Simulation summary

AlSi₃ (I4̄2d) by r²SCAN → atomic volume 22 A^3/atom
SrNbWO6 (P4/nmm) by r²SCAN → atomic volume 13 A^3/atom